First-principles data

- Ni3Co (space group P63/mmc), +2.4% biaxial strain in the (0001) plane, other dimensions held: HSE computed band gap E_g 0.0 eV